With HSE06, we obtain for molybdenum at the aluminum position in α-alumina (R-3c) (charge +2, spin 1/2, about C1 symmetry, nucleus: Mo with 6 O at 1.81 to 2.02 Å, part of the defect and with the most spin) (remark: transition-metal guests' couplings missed their lab check; the orbital term is left out, and may be large) a ⁹⁵Mo Fermi-contact hyperfine constant of 89.6 MHz and a molybdenum-95 axial hyperfine coupling b (A∥ = a + 2b) of 36.2 MHz.